Crystal, Space group, System, Functional, Remark, Result
PH4Br, P4/nmm, -, MACE-MPA-0+D3(BJ) (machine-learned potential), without LO-TO splitting, ω_max(Γ) 2308 1/cm
B19 TiPt, Pmma, +1.5% uniaxial strain along [001], DFT (PBEsol), -, lowest zone-centre optic mode frequency (negative when imaginary) 67.95 1/cm